Calculated properties

Q: What does rev-vdW-DF2 give for the reaction cyclo[C(CH2CH3)CH2CHCHCHCH]* → PhEt* + H* on Mo(110) (PhEt: ethylbenzene) (remark: not checked against measurements)?
A: The reaction energy with each species adsorbed separately is -0.95 eV.